DFT results

[DFT-PBEsol] K2N2Cl (space group C2/m): computed energy band gap = 0.0 eV
[DFT-HSE06] Al2O6SrTi (space group #148), on the lattice of BaAl2TiO6: computed lowest direct bandgap = 5.086 eV